Computed values

| Compound | Space group | Case | Theory | Electronic density of states near the Fermi level (within about 0.4 eV) [states/eV per atom] |
|---|---|---|---|---|
| SrIr2In2 | P4/nmm | - | HSE12s | 0.338 |
| ordered TiNb4Ge1.5Si1.5 | P1 | H_i× center, 32-atom supercell | r2SCAN+D3(BJ)-ATM+SOC | 0.582 |